Simulation summary

[HSE06] thallium tetrafluoroborate (Pnma): computed direct band gap = 6.85 eV